DFT results

crystal, symmetry, case, theory, remark, result
V2Ru2Ga, Cmcm, "(010) surface plane, t_film = 10.6 Å", r²SCAN, -, mean nearest-neighbour distance 2.561 Å; height difference between the highest and lowest nuclei in the film 8.463 Å; closest atom–atom distance 2.540 Å
ZrSnS4, Cm, "2D slab, 1 monolayer", r2SCAN+SOC, -, IP 6.88 eV
Rb2Ag2ZrSe2Te2, C2, "neutral antisite Se on the Ag sublattice (SeAg) (site 2 of 2), 36-atom host supercell", r2SCAN+rVV10, -, computed max. energy gap near EF 1.286 eV; computed E_gap (HOMO-LUMO) 0.139 eV
Pd2CuAl, I4/mmm, "(100) surface plane, t_film = 6.0 Å", PET-MAD-S 1.6 (machine-learned potential), -, γ_surf 1.69 J/m2
rock-salt InSe, Fm-3m, "Re substituting for In, 1 in 16", r²SCAN, -, a 5.849 Å; ⟨d⟩ from the doped site to its 6 NNs 2.537 Å; relative change in volume per atom -0.809 %
Fe6SiSnGe, P-6, -, WC, -, computed VBM–CBM gap 0.00 eV
PtPdV6Si3Ge, Pm, -, MS-PBEl, doubtful: it includes the strain energy of another functional's geometry, ΔHf -0.42 eV atom⁻¹
FeCoPt6Cu8, P-1, -, r2SCAN+rVV10, -, ΔHf -0.11 eV atom⁻¹
LuB12, Fm-3m, -, GGA-PBEsol, -, density of electronic states g(E) within roughly 0.4 eV on either side of the Fermi level 0.074 states/eV per atom
Ca3Mg4, P6_3/m, "neutral Ca self-interstitial (Ca_i), 28-atom host supercell", r2SCAN+D3(BJ)-ATM, -, density of electronic states g(E) within roughly 0.4 eV on either side of the Fermi level 0.707 states/eV per atom
B11 TiAu, P4/nmm, "Ge substitutional on Au (GeAu), 1 out of 16", PET-OMat-S (machine-learned potential), -, substitution energy 0.36 eV
LaOH, R-3m, "(11-20) surface plane, t_film = 10.0 Å", MACE-MPA-0 (machine-learned potential), -, γ_surf 0.86 J/m2
Mg2CoBr6, P-31m, "2D slab, layer count 2", vdW-DF2, -, highest spin moment of any atom 2.465 Bohr magnetons
BSe, R3m, -, HSE06+D3, -, a 3.218 Å; c 21.97 Å; ρ 4.541 g/cm^3; mean nearest-neighbour distance 1.893 Å; mean interlayer spacing ⟨d⟩ 7.323 Å
Co2Ni2IrAl5, C2/m, -, MACE-MPA-0 (machine-learned potential), -, polycrystalline transverse sound velocity 3.320 km s⁻¹; elastic Debye temperature θD 478.8 K
Hf5Co4Zn, P4/mmm, "(110) surface plane, t_film = 4.4 Å", HSE, -, net magnetization 0.01 Bohr magnetons per atom
Ta3W3Mo, Cm, "Re substitutional on W (ReW) (site 1 of 3), 1 out of 12", HSE, -, substitution energy -0.59 eV
TiCuAl, I4mm, "neutral Ti-site vacancy (VTi), 27-site supercell, all Δμ = 0 relative to the elemental phases", GGA-PBEsol, -, E_f 2.47 eV
VFePt2, P4/mmm, "neutral vanadium-site vacancy (v_V), 32-atom host supercell", DFT-LDA, doubtful, density of electronic states g(E) within roughly 0.4 eV on either side of the Fermi level 0.825 states/eV per atom; near-EF spin polarization -59.79 %; M_tot per cell 11.52 Bohr magnetons; highest spin moment of any atom 2.442 Bohr magnetons
LaZnGa3, P-1, "neutral Ga-site vacancy (VGa) (5-fold site), 30-site supercell, all Δμ = 0 relative to the elemental phases", r2SCAN+SOC, doubtful: it includes the strain energy of another functional's geometry, E_f 0.92 eV
Mg2Hf2Pt3, R-3m, -, r2SCAN+D3(BJ)-ATM, -, computed VBM–CBM gap 0.00 eV
FeCo4Pt5, Pmmm, -, EAM (force field), -, bulk modulus B0 231 GPa
Co2Cu5, R-3m, "(11-20) surface plane, t_film = 6.2 Å", r²SCAN, -, mean nearest-neighbour distance 2.416 Å; height difference between the highest and lowest nuclei in the film 4.913 Å; closest atom–atom distance 2.321 Å
Sr2IrGe, Amm2, -, GGA-PBEsol, without LO-TO splitting, highest phonon wavenumber at q = 0 (without LO–TO splitting) 253 cm-1